Q: What does r2SCAN give for polar o-Hf0.5Zr0.5O2 co-doped with cation-site Sc (3.12%) and anion-site H (1.56%) (zero stress, one Zr16Hf15ScO63H SQS supercell, coherent switching, oxygen moving across the cation planes, Pbcm pathway) (remark: the same calculation in r2SCAN+rVV10 missed its lab check; real films switch at far lower fields)?
A: The intrinsic E_c from the steepest slope of the path (forward) is 16.0 MV/cm and the intrinsic switching field from the maximum slope of the energy path, backward is 15.9 MV/cm.

Task: estimate the PBEsol result for polar o-HfO2 co-doped with cation-site Al (6.25%) and anion-site H (3.12%) (fully relaxed at zero stress, one Hf30Al2O62H2 special quasirandom structure, uniform switching path that exchanges the polar and spacer layers) (remark: the same calculation in r2SCAN+rVV10 missed its lab check; another path to the same state is lower; real films switch at far lower fields).
Answer: intrinsic E_c from the steepest slope of the path (forward) 16.7 MV/cm and intrinsic switching field from the maximum slope of the energy path, backward 11.8 MV/cm

Task: estimate the PBEsol result for Hf0.25Zr0.75O2:Ba (Pca2₁, 3.12% cation-site substitution, 1.56% of O sites vacant for charge balance) (fully relaxed at zero stress, one Zr24Hf7BaO63 special quasirandom structure, uniform switching path that exchanges the polar and spacer layers) (remark: the same calculation in r2SCAN+rVV10 missed its lab check; real films switch at far lower fields).
Answer: intrinsic E_c from the steepest slope of the path (forward) 10.7 MV/cm and intrinsic switching field from the maximum slope of the energy path, backward 9.2 MV/cm

Task: estimate the LDA result for HfO2 in the polar orthorhombic phase (space group Pca2_1, No. 29) with uncompensated V_O on 3.12% of O sites ((111) film strained +2% biaxially, Hf32O62 model cell, uniform switching in which each polar layer turns spacer and each spacer turns polar) (remark: the same calculation in r2SCAN+rVV10 missed its lab check; another path to the same state is lower; real films switch at far lower fields).
Answer: intrinsic E_c from the steepest slope of the path (forward) 20.4 MV/cm and intrinsic switching field from the maximum slope of the energy path, backward 17.1 MV/cm

Q: What does r2SCAN give for w-BeO (stress-free, uniform polarization reversal through the layered hexagonal structure) (remark: the same calculation in r2SCAN+rVV10 missed its lab check; the saddle didn't fully converge; real films switch at far lower fields)?
A: The intrinsic E_c from the steepest slope of the path (forward) is 50.0 MV/cm and the intrinsic switching field from the maximum slope of the energy path, backward is 51.5 MV/cm.

Task: estimate the PBEsol result for Hf0.5Zr0.5O2:Sn (Pca2₁, Sn on 6.25% of cation sites) (Hf15Zr15Sn2O64 SQS (one configuration), (111) film strained biaxially by -2%, collective polarization reversal with role reversal of polar and spacer layers) (remark: the same calculation in r2SCAN+rVV10 missed its lab check; real films switch at far lower fields).
Answer: intrinsic E_c from the steepest slope of the path (forward) 10.9 MV/cm and intrinsic switching field from the maximum slope of the energy path, backward 10.4 MV/cm

Q: What does LDA give for Hf0.5Zr0.5O2:Be (Pca2₁, 3.12% cation-site substitution, 1.56% of O sites vacant for charge balance) ((001) film, -2% biaxial strain, Zr16Hf15BeO63 SQS cell, homogeneous polarization switching via the tetragonal phase) (remark: the same calculation in r2SCAN+rVV10 missed its lab check; real films switch at far lower fields)?
A: The intrinsic E_c from the steepest slope of the path (forward) is 11.1 MV/cm and the intrinsic switching field from the maximum slope of the energy path, backward is 9.3 MV/cm.

Q: What does LDA give for wurtzite ZnO with 25% Ca on the cation sublattice ((0001) film, +1% biaxial strain, Zn36Ca12O48 SQS cell, homogeneous polarization switching via the h-BN-like structure) (remark: the same calculation in r2SCAN+rVV10 missed its lab check; real films switch at far lower fields)?
A: The intrinsic E_c from the steepest slope of the path (forward) is 18.0 MV/cm and the intrinsic switching field from the maximum slope of the energy path, backward is 17.4 MV/cm.

Q: What does r2SCAN give for wurtzite GaN with 8.33% In on the cation sublattice ((0001) film, +3% biaxial strain, Ga44In4N48 SQS cell, homogeneous polarization switching via the h-BN-like structure) (remark: the same calculation in r2SCAN+rVV10 missed its lab check; real films switch at far lower fields)?
A: The intrinsic E_c from the steepest slope of the path (forward) is 34.4 MV/cm and the intrinsic switching field from the maximum slope of the energy path, backward is 34.3 MV/cm.

Task: estimate the r2SCAN+rVV10 result for HfO2:Tm (Pca2₁, 6.25% cation-site substitution, 1.56% of O sites vacant for charge balance) (zero stress, one Hf30Tm2O63 SQS supercell, coherent switching, oxygen moving across the cation planes, Pbcm pathway) (remark: this method missed its lab check; real films switch at far lower fields).
Answer: intrinsic E_c from the steepest slope of the path (forward) 19.1 MV/cm and intrinsic switching field from the maximum slope of the energy path, backward 17.9 MV/cm

Q: What does PBEsol give for polar orthorhombic (Pca21) ZrO2 ((101) film at -3% biaxial strain, uniform polarization reversal with the polar and spacer layers swapping roles) (remark: the same calculation in r2SCAN+rVV10 missed its lab check; real films switch at far lower fields)?
A: The intrinsic E_c from the steepest slope of the path (forward) is 8.8 MV/cm and the intrinsic switching field from the maximum slope of the energy path, backward is 8.9 MV/cm.

Task: estimate the r2SCAN+rVV10 result for polar orthorhombic (Pca21) ZrO2 with Sc on 9.38% of the cation sites and V on 9.38% of the cation sites (zero stress, one Zr26Sc3V3O64 SQS supercell, coherent switching, oxygen moving across the cation planes, Pbcm pathway) (remark: this method missed its lab check; real films switch at far lower fields).
Answer: intrinsic E_c from the steepest slope of the path (forward) 12.2 MV/cm and intrinsic switching field from the maximum slope of the energy path, backward 8.8 MV/cm

Task: estimate the r2SCAN result for phosphorus-substituted GaN in the wurtzite structure at an anion-site concentration of 4.17% (Ga48P2N46 cell relaxed to zero stress, spatially uniform P reversal passing through the layered hexagonal configuration) (remark: the same calculation in r2SCAN+rVV10 missed its lab check; real films switch at far lower fields).
Answer: intrinsic E_c from the steepest slope of the path (forward) 38.0 MV/cm and intrinsic switching field from the maximum slope of the energy path, backward 38.0 MV/cm

Q: What does r2SCAN+rVV10 give for polar orthorhombic (Pca21) ZrO2 with Ga on 3.12% of the cation sites and V on 3.12% of the cation sites (fully relaxed at zero stress, one Zr30GaVO64 special quasirandom structure, uniform switching path that exchanges the polar and spacer layers) (remark: this method missed its lab check; real films switch at far lower fields)?
A: The intrinsic E_c from the steepest slope of the path (forward) is 6.2 MV/cm and the intrinsic switching field from the maximum slope of the energy path, backward is 6.4 MV/cm.

Task: estimate the PBEsol result for HfO2:Ba (Pca2₁, 6.25% cation-site substitution, 3.12% of O sites vacant for charge balance) (Hf30Ba2O62 SQS (one configuration), (001) film strained biaxially by -2%, collective polarization reversal, anions crossing the cation planes, Pbcm-mediated) (remark: the same calculation in r2SCAN+rVV10 missed its lab check; real films switch at far lower fields).
Answer: intrinsic E_c from the steepest slope of the path (forward) 20.4 MV/cm and intrinsic switching field from the maximum slope of the energy path, backward 17.1 MV/cm

Task: estimate the LDA result for wurtzite GaN with 16.7% In on the cation sublattice ((0001) film, +3% biaxial strain, Ga40In8N48 SQS cell, homogeneous polarization switching via the h-BN-like structure) (remark: the same calculation in r2SCAN+rVV10 missed its lab check; real films switch at far lower fields).
Answer: intrinsic E_c from the steepest slope of the path (forward) 33.5 MV/cm and intrinsic switching field from the maximum slope of the energy path, backward 33.4 MV/cm